* (001) orthorhombic Y2Al surface (Pnma, no. 62), 18.7-Å-thick slab: PBEsol average nearest-neighbour interatomic distance 3.043 Å, distance between the top and bottom atomic planes of the slab 17.25 Å, shortest interatomic distance 2.940 Å
* (11-20) hexagonal NaSe surface (P6_3/mmc, no. 194), 11.6-Å-thick slab: HSE06 average nearest-neighbour interatomic distance 2.671 Å, distance between the top and bottom atomic planes of the slab 9.303 Å, shortest interatomic distance 2.424 Å